DFT results

GFN1-xTB (tight binding) gives InB3N3P (Pmm2) (remark: doubtful: it relaxed to a cell whose proportions differ from the given one's by over 8%) a volume of 14.8 Å³ per atom.